Calculated properties

compound & space group & case & method & remark & result \\
\hline
LiNbO3-type LiTaO₃ & - & C at an interstitial site & r2SCAN & the spin is unsure; a lower state may be missing & unpaired electron count at charge +4 0.0; unpaired electron count at charge +2 0.0; unpaired electron count at charge 0 0.0; unpaired electron count at charge -1 1; unpaired electron count at charge -2 0.0; m_loc(C), q = -1, PAW-sphere projection 0.25 μ_B \\
3C-SiC & F-43m & Sc dopant on a Si site & r2SCAN & - & unpaired electron count at charge 0 1; unpaired electron count at charge -1 0.0 \\